DFT results

cristobalite-like GeSe2 (space group I-42d, tetragonal), Ru at the Ge position, each chemical potential set to the energy per atom of the pure element by rev-vdW-DF2 with HSE06 band edges (remark: not checked against measurements) -> defect formation energy E^f for a mid-gap Fermi level 1.45 eV, equilibrium charge state for a mid-gap Fermi level 0.00 e